Li2SrSnSe4 (I-42m), (100) surface, 10.5 Å film
functional: HISS+SOC
electron affinity: 3.86 eV

ZnVO3(001) surface (Pnma, no. 62), 5.0 Å slab
functional: DFT-PBEsol
calculated band gap: 0.00 eV

M-type LuTaO4 (C2/c, no. 15), substitutional phosphorus on the oxygen site (4-fold site), dopant: P, 6.25%
functional: DFT-r2SCAN
total spin moment per cell: 1 μ_B
highest spin moment of any atom: 0.467 μ_B

V5Ge (Cmmm, no. 65)
functional: MACE-MPA-0 (machine-learned potential)
remark: without LO-TO splitting
highest optical phonon frequency at Γ: 235 cm⁻¹